DFT results

Q: What does SevenNet-l3i5 (machine-learned potential) give for the lithium nickel silicide LiNi2Si (P63/mmc)?
A: The bulk modulus K is 129 GPa.

Q: What does MACE-MPA-0 (machine-learned potential) give for Li3BIn (Pm-3m)?
A: The bulk modulus K is 29 GPa.